First-principles data

Crystal & Space group & Theory & Result \\
\hline
Cs2Hg3SiTe6 & C2/c & r2SCAN meta-GGA & bulk modulus 19 GPa \\
(NS2)(AsF6) & C2/m & BSE on r2SCAN & linear dichroism of the N K edge 14.06 Mb; depth of the N K edge's first peak under the conduction band by the Bethe-Salpeter equation 5.2 eV \\
Tl2GaTi(AsO4)3 & P2_13 & HSE06 hybrid DFT & calculated least direct gap 4.25 eV \\
TaPtAl & Cmcm & HSE06 hybrid DFT & net magnetic moment 0.00 μB per atom \\